First-principles data

At the DFT-PBEsol level, the (11-20) surface of In3Ga2PSb4 [R3m] (4.4 Å film) shows an electron affinity of 3.81 eV. According to hybrid DFT (HSE06), a (100)-oriented surface of In₄GaAsSb₄ [#119] (thickness t = 6.7 Å) has an electron affinity of 4.27 eV. According to DFT-PBEsol, a (112̄0)-oriented surface of Ga₅NP₃As [#160] (thickness t = 5.6 Å) has an electron affinity of 4.83 eV. At the DFT (LDA) level, a two-dimensional crystal of YBiO₂I₂ [#99] (2-layer) (remark: doubtful) shows an electron affinity of 4.83 eV. According to SOGGA, the (11-20) surface of CsScS2 [P63/mmc] (9.6 Å film) has an electron affinity of 2.08 eV. At the HLE16 level, a (001)-oriented surface of BaMoO₄ [#11] (thickness t = 7.5 Å) shows an electron affinity of 3.10 eV. At the DFT (r2SCAN) level, a (112̄0)-oriented surface of RuTlF₆ [#166] (thickness t = 7.7 Å) shows an electron affinity of 6.64 eV. According to SOGGA, a (100)-oriented surface of NaMg₂AlSe₄ [#121] (thickness t = 9.4 Å) has an electron affinity of 3.89 eV.